1. LaY7O12 [I212121]: HSE06 high-frequency dielectric constant 3.54, optical index n 1.88, birefringence 0.004, reflectivity below the band gap 0.094, electronic polarisability 33.6 Å³ per formula unit
2. AgCrP2Se6 [#5]: r2SCAN+rVV10 and PBEsol+U high-frequency dielectric constant 12.2, ionic contribution to the dielectric constant 2.30, optical index n 3.49, birefringence 1.254, reflectivity below the band gap 0.308, electronic polarisability 43.9 Å³ per formula unit
3. SiNF [Pmn21]: r2SCAN and r2SCAN+rVV10 high-frequency dielectric constant 2.84, ionic contribution to the dielectric constant 2.43, optical index n 1.69, birefringence 0.193, reflectivity below the band gap 0.065, electronic polarisability 3.06 Å³ per formula unit
4. Cu2SnF8 [#12]: HSE06 high-frequency dielectric constant 2.33, optical index n 1.53, birefringence 0.060, reflectivity below the band gap 0.043, electronic polarisability 10.0 Å³ per formula unit
5. Tm2MgSe4 [#227]: HSE06 high-frequency dielectric constant 5.49, optical index n 2.34, birefringence 0.000, reflectivity below the band gap 0.161, electronic polarisability 26.8 Å³ per formula unit
6. PrLuSe3 [#63]: r2SCAN and r2SCAN+rVV10 high-frequency dielectric constant 7.79, ionic contribution to the dielectric constant 9.57, optical index n 2.79, birefringence 0.089, reflectivity below the band gap 0.223, electronic polarisability 21.5 Å³ per formula unit
7. CuMgVO4 [#63]: r2SCAN high-frequency dielectric constant 5.44, ionic contribution to the dielectric constant 6.85, optical index n 2.33, birefringence 0.730, reflectivity below the band gap 0.160, electronic polarisability 10.9 Å³ per formula unit
8. C2H3AgN4 [#15]: r2SCAN and r2SCAN+rVV10 high-frequency dielectric constant 3.18, ionic contribution to the dielectric constant 1.13, optical index n 1.78, birefringence 0.221, reflectivity below the band gap 0.079, electronic polarisability 10.1 Å³ per formula unit
9. NaCoZr2F11 [#12]: HSE06 high-frequency dielectric constant 2.15, optical index n 1.47, birefringence 0.012, reflectivity below the band gap 0.036, electronic polarisability 14.2 Å³ per formula unit
10. tetragonal NiRh2O4: r2SCAN+U and HSE06 high-frequency dielectric constant 6.20, ionic contribution to the dielectric constant 4.12, optical index n 2.49, birefringence 0.004, reflectivity below the band gap 0.182, electronic polarisability 11.7 Å³ per formula unit
11. CaWON2 [#1]: HSE06 high-frequency dielectric constant 7.82, optical index n 2.80, birefringence 0.260, reflectivity below the band gap 0.224, electronic polarisability 10.1 Å³ per formula unit
12. AgSc(SO4)2 [#12]: r2SCAN high-frequency dielectric constant 2.87, ionic contribution to the dielectric constant 6.96, optical index n 1.69, birefringence 0.037, reflectivity below the band gap 0.066, electronic polarisability 15.1 Å³ per formula unit
13. In2HfTeO8 [#65]: HSE06 high-frequency dielectric constant 3.94, optical index n 1.98, birefringence 0.159, reflectivity below the band gap 0.109, electronic polarisability 17.7 Å³ per formula unit
14. Cu3TaTe2Se2 [#35]: r2SCAN and r2SCAN+rVV10 high-frequency dielectric constant 7.83, ionic contribution to the dielectric constant 0.28, optical index n 2.80, birefringence 0.110, reflectivity below the band gap 0.224, electronic polarisability 31.7 Å³ per formula unit
15. LiNd2IrO6 [#14]: HSE06 high-frequency dielectric constant 5.20, optical index n 2.28, birefringence 0.135, reflectivity below the band gap 0.152, electronic polarisability 16.8 Å³ per formula unit
16. Zr2FePtSb2 [#122]: r2SCAN high-frequency dielectric constant 17.8, ionic contribution to the dielectric constant 10.4, optical index n 4.22, birefringence 0.032, reflectivity below the band gap 0.380, electronic polarisability 24.5 Å³ per formula unit
17. Ba2YWO6 [#12]: r2SCAN+U and HSE06 high-frequency dielectric constant 4.53, ionic contribution to the dielectric constant 25.1, optical index n 2.13, birefringence 0.088, reflectivity below the band gap 0.130, electronic polarisability 19.3 Å³ per formula unit
18. MnCrF4 [#14]: HSE06 high-frequency dielectric constant 2.34, optical index n 1.53, birefringence 0.019, reflectivity below the band gap 0.044, electronic polarisability 5.78 Å³ per formula unit
19. Pd(BF4)F [#85]: r2SCAN and HSE06 high-frequency dielectric constant 2.46, ionic contribution to the dielectric constant 2.01, optical index n 1.57, birefringence 0.269, reflectivity below the band gap 0.049, electronic polarisability 6.85 Å³ per formula unit
20. NiGaCrO4 [#91]: HSE06 high-frequency dielectric constant 4.28, optical index n 2.07, birefringence 0.005, reflectivity below the band gap 0.121, electronic polarisability 8.82 Å³ per formula unit
21. Tl2PbMo2O8 [#166]: r2SCAN (remark: has imaginary modes) high-frequency dielectric constant 4.33, optical index n 2.08, birefringence 0.062, reflectivity below the band gap 0.123, electronic polarisability 28.7 Å³ per formula unit, highest polar LO phonon frequency 943 cm⁻¹
22. Ba4SeS3 [#65]: r2SCAN and r2SCAN+rVV10 high-frequency dielectric constant 4.51, ionic contribution to the dielectric constant 8.08, optical index n 2.12, birefringence 0.001, reflectivity below the band gap 0.129, electronic polarisability 34.5 Å³ per formula unit
23. CuCoSnS4 [#74]: HSE06 high-frequency dielectric constant 9.05, optical index n 3.01, birefringence 0.121, reflectivity below the band gap 0.251, electronic polarisability 21.7 Å³ per formula unit
24. Ca2Sn3O8 [#12]: r2SCAN high-frequency dielectric constant 3.44, ionic contribution to the dielectric constant 5.55, optical index n 1.86, birefringence 0.127, reflectivity below the band gap 0.090, electronic polarisability 19.3 Å³ per formula unit
25. Lu(SeO3)Cl [#62]: r2SCAN high-frequency dielectric constant 3.27, ionic contribution to the dielectric constant 5.12, optical index n 1.81, birefringence 0.098, reflectivity below the band gap 0.083, electronic polarisability 11.0 Å³ per formula unit
26. Sr3Mg2Cu2As4 [P-3m1]: r2SCAN high-frequency dielectric constant 9.79, ionic contribution to the dielectric constant 6.20, optical index n 3.13, birefringence 0.406, reflectivity below the band gap 0.266, electronic polarisability 45.9 Å³ per formula unit
27. PtS2 [Fd-3m]: HSE06 high-frequency dielectric constant 9.75, optical index n 3.12, birefringence 0.000, reflectivity below the band gap 0.265, electronic polarisability 11.1 Å³ per formula unit
28. Al2CS [#122]: r2SCAN high-frequency dielectric constant 6.02, ionic contribution to the dielectric constant 3.90, optical index n 2.45, birefringence 0.064, reflectivity below the band gap 0.177, electronic polarisability 9.10 Å³ per formula unit
29. Cu2VO5 [Pnnm]: HSE06 high-frequency dielectric constant 5.99, optical index n 2.45, birefringence 0.572, reflectivity below the band gap 0.176, electronic polarisability 15.5 Å³ per formula unit
30. BaCr(AsO4)2 [#12]: r2SCAN+U and HSE06 high-frequency dielectric constant 3.72, ionic contribution to the dielectric constant 9.65, optical index n 1.93, birefringence 0.218, reflectivity below the band gap 0.101, electronic polarisability 19.3 Å³ per formula unit
31. HgZn2Se3 [#9]: r2SCAN and r2SCAN+rVV10 high-frequency dielectric constant 7.80, ionic contribution to the dielectric constant 5.09, optical index n 2.79, birefringence 0.044, reflectivity below the band gap 0.223, electronic polarisability 24.2 Å³ per formula unit
32. Na5NpO6 [#12]: HSE06 high-frequency dielectric constant 3.03, optical index n 1.74, birefringence 0.024, reflectivity below the band gap 0.073, electronic polarisability 14.8 Å³ per formula unit